First-principles data

DFT-HSE06 run on NaGaSSe [I212121] finished: E_form = -1.02 eV/atom
PET-OMAD-S (machine-learned potential) run on SrLi2Te2 [I4/mmm] finished: polycrystalline shear modulus in the Voigt-Reuss-Hill approximation = 13.21 GPa, E_VRH = 34.89 GPa, elastic stiffness constant C11 = 68.08 GPa, elastic stiffness constant C12 = 10.94 GPa, elastic stiffness constant C13 = 16.62 GPa, elastic stiffness constant C33 = 68.46 GPa
DFT-r2SCAN run on Ca2ZnCd3Ga2Al2 [C2] finished: average distance between Zn and its 5 nearest neighbours = 2.646 angstrom, average distance between Cd and its 5 nearest neighbours = 2.751 angstrom
MACE-MPA-0+D3(BJ) (machine-learned potential) run on In3GaS4 [R3m] finished: mean atomic volume = 25.7 A^3/atom
DFT-r2SCAN run on ZnCd3Te3Se [R3m] (remark: doubtful: two programs disagree under PBEsol) finished: ⟨ε∞⟩ = 7.449, directionally averaged long-wavelength refractive index = 2.729
DFT-r2SCAN run on Zr2TiAu [P4/mmm] finished: mass per unit volume = 8.853 g/cm^3, average nearest-neighbor distance = 3.000 angstrom, lattice parameter a = 3.151 angstrom, unit-cell parameter c = 8.074 angstrom, mean Au-site bond distance (CN = 12) = 3.046 angstrom
r²SCAN+D4+SOC run on Bi4S4Br2ICl [Fmm2] (remark: doubtful) finished: conduction-band effective mass = 0.30 m_e
DFT-PBEsol run on Ni8Sn [I4/mmm], -3% isotropic strain within the (001) plane finished: net spin moment = 0.24 μB/atom
MACE-MPA-0 (machine-learned potential) run on Ge2BiAsTe5 [Cm] finished: mean atomic volume = 31.9 A^3/atom
LDA (VWN) run on Ba3Lu2S6 [I4/mmm] finished: calculated band gap = 1.40 eV
PBEsol+D3 run on MgCdSSe [P3m1], -1% isotropic strain within the (0001) plane finished: mean atomic volume = 24.5 A^3/atom
DFT (LDA) run on ScPt2Ga4 [R-3m] (remark: doubtful: it includes the strain energy of another functional's geometry) finished: E_form = -0.75 eV/atom